Simulation summary

Q: What does r2SCAN+rVV10 give for a shorted capacitor of polar (Pca21) Hf0.5Zr0.5O2 (001) between RuAl(110) electrodes (8 cation planes thick, ordered alloy, CsCl-type RuAl strained to fit the film, abrupt single-domain model, polarization counted from cubic fluorite, with 1/2 O removed and 1/2 F added for each outermost cation at its top interface, polarized toward the top interface, at the interface that the polarization points toward) (remark: not checked against measurements; the film reconstructed here)?
A: The density of atomic contacts across the interface between film-side O and electrode-side Al is 1.3 per nm², the length of the shortest contact between oxygen in the film and aluminum in the electrode is 2.05 Å, the average O–Al contact length (O in the film, Al in the electrode) is 2.05 Å, the density of atomic contacts across the interface between film-side O and electrode-side Ru is 3.8 per nm², the length of the shortest contact between oxygen in the film and ruthenium in the electrode is 2.15 Å and the average O–Ru contact length (O in the film, Ru in the electrode) is 2.30 Å.